{"formula": "CaRuRhP2", "sg": "I-4m2", "xc": "DFT (r2SCAN)", "states at the Fermi level [per eV per atom]": 0.36}